{"compound": "TiN (titanium mononitride)", "space_group": "Fm-3m, no. 225", "system": "cleavage fracture on a (100) plane decorated with Fe_Ti substitutional defects, 1 Fe per 4 primitive 2D cells (2.79 nm⁻²), neutral cell, cleavage plane between layers 2.12 Å apart, both faces expose Ti and N", "method": "PBEsol on rescaled r2SCAN geometries", "remark": "not checked against measurements", "change in work of separation per Fe solute atom vs. the undoped crystal, without surface relaxation [eV]": -0.24, "σ_max of the rigid traction–separation curve (estimated at the r²SCAN peak position) [GPa]": 32.4, "relative change in maximum cleavage stress with respect to the pristine crystal, estimated at the separation where the r²SCAN traction peaks [%]": -3.4}